BaTa<sub>2</sub>V<sub>2</sub>O<sub>11</sub> in R-3m was studied in r2SCAN meta-GGA, where its optical dielectric constant calculated with r2SCAN equals 4.08.